Calculated properties

At the harmonic transition-state theory on r²SCAN+rVV10//rev-vdW-DF2 level, the reaction Al(CH3)3* → Al(CH3)2* + CH3* on Al-terminated γ-TiAl(110) precovered with 8.8 Cl per nm² (1.37 nm² of surface per periodic cell) (remark: the same calculation in rev-vdW-DF2 missed its lab check on clean surfaces' barriers; the surface itself rearranges; the layer rearranges into a lower form than its reference; the layer has a lower arrangement that the search missed; counts from the reactant's rearranged layer; the search may have missed a lower arrangement of the layer; may include a further rebuilding of the surface; the layer is metastable; the slab's lower magnetic state isn't used) shows a log₁₀(k_−1/s⁻¹), reverse step, per site with θ = 1 for each reacting adsorbate, T = 300 °C of 1.6.

At the HSE06 hybrid DFT level, Au on Si's site next to interstitial Mn in diamond cubic Si (space group Fd-3m) (charge +1, spin 3/2, about C3v symmetry, nucleus: Si with 4 Si at 2.35 to 2.42 Å and 1 Mn at 2.77 Å, 2.77 Å from the atom with the most spin, mean of 3 alike) (remark: may be spin-contaminated; sensitive to the k-mesh) shows a N↑ − N↓ in the atom's Voronoi cell of 0.024 electrons, a s contribution to the site's PAW-sphere spin magnetisation of 0.002 electrons, a N_p↑ − N_p↓ in the atom's PAW sphere of 0.007 electrons and a d contribution to the site's PAW-sphere spin magnetisation of 0.001 electrons.

At the LAK on r²SCAN geometries level, an O atom (bonded to 2 Ga and 1 Zn; 3.02 Å from the defect) at an O vacancy holding one H (charge -1; as H on metal; the missing O was bonded to 1 In, 1 Ga and 1 Zn; nearest metals Ga at 1.8 Å, Zn at 2.1 Å, In at 2.6 Å, Zn at 3.0 Å and Ga at 3.2 Å) in amorphous In-Ga-Zn-O (In:Ga:Zn = 1:2:1) (remark: such values missed their lab check; a learned potential made the glass; it may ionize in a larger cell; metals trap two of the electrons, and in HSE06 such forms are almost never as stable as charge +1) shows a C_Q(¹⁷O) of -4.47 MHz.

According to HSE06 on r²SCAN geometries, an In atom (bonded to 5 O; 3.85 Å from the defect) at interstitial H (charge -1; as a hydroxyl; nearest metals In at 2.4 Å, Ga at 2.6 Å, In at 2.8 Å, Ga at 3.1 Å and Ga at 3.3 Å) in amorphous InGaO_x (In/Ga = 1/1) (remark: such values missed their lab check, which had only other elements; a learned potential made the glass; metals trap two of the electrons, and in HSE06 such forms are almost never as stable as charge +1) has a QCC C_Q for In-115 of 202 MHz.

At the HSE06 hybrid DFT level, Zn-site Ge in zinc-blende ZnS (space group F-43m) (total spin moment of 0 μB in the +2 charge state and 1 μB in the +1 charge state) (remark: from an extrapolated curve; such barriers missed their lab check, and real ones can be far lower) shows a classical activation energy for electron capture at charge +2, from the CC diagram of 0.29 eV.

At the r2SCAN meta-GGA level, an additional Br atom in a-Ru50Ta50 (avg. over cells, w/o ZPE) (remark: not checked against measurements; the chain of hops may not join up in DFT; for H in metallic glasses such barriers are mostly above the measured ones; a learned potential made the glass) shows a per-atom permeation barrier relative to gaseous Br2 of 4.32 eV.

According to RPBE at r²SCAN's lattice, La-site Al paired with a missing O atom in A-lanthanum(III) oxide (charge 0, at a 4-fold site of O, C1 but nearly Cs symmetry, local vibrational mode: the 2nd highest of 2) (remark: its lab check passed, but had no case like this; may lie within the host's longitudinal optical band) has a mode frequency (harmonic) of 548 1/cm.

At the HSE06 hybrid DFT level, substitutional Ga on an As site near the Al2O3/GaAs(001) interface with As-terminated GaAs (6.5 Å into the GaAs from interface 2, the lower As-terminated (001) face of GaAs against Al2O3, at a site bonded to 4 Ga) (remark: one site in one model; this method missed its lab check) shows an E(-1/-2) − E_V, with E_V of GaAs of 0.80 eV, a (-1/-2) charge transition level below the CBM of GaAs of 0.45 eV, an ε(-1/-2) − E_VBM, a-Al2O3 of 4.48 eV and an E_c − E(-1/-2), amorphous Al2O3 of 0.96 eV.